DFT results

| Crystal | Functional | N-C distance in the transition state (breaking bond) [Å] | Magnitude of the transition state's imaginary frequency (rigid slab) [cm-1] | Net Bader charge on the adsorbate in the transition state [e] | Zero-point correction to the forward barrier [eV] |
|---|---|---|---|---|---|
| CNC* → CN* + C* on Co(0001) | rev-vdW-DF2 | 1.82 | 367 | -1.10 | -0.04 |
| surface reaction CH3C(CH)NC(CH3)(O)O_ads → CH3C(CH)N_ads + CH3C(O)O_ads over Cu(111) | rev-vdW-DF2 | 1.87 | 270 | -1.64 | -0.06 |